First-principles data

BaAlGe (P-6m2); r2SCAN+rVV10; average volume per atom 28.1 Å3/atom
NdCrOSe2 (C2/m); r2SCAN; average volume per atom 18.6 Å3/atom
Li2GeSe3 (Pmmn); r2SCAN; average volume per atom 25.4 Å3/atom
KBa7Fe2Ti3Nb3O24 (R3m); r2SCAN+U; average volume per atom 13.2 Å3/atom
Mn5N3 (I4/mmm); r2SCAN; average volume per atom 10.8 Å3/atom
MgZnSi2P4 (I-4); r2SCAN+rVV10; average volume per atom 19.8 Å3/atom
nickelskutterudite (NiAs3); r2SCAN; average volume per atom 18.1 Å3/atom
BaLa3LuSi3O13 (P21); r2SCAN; average volume per atom 13.9 Å3/atom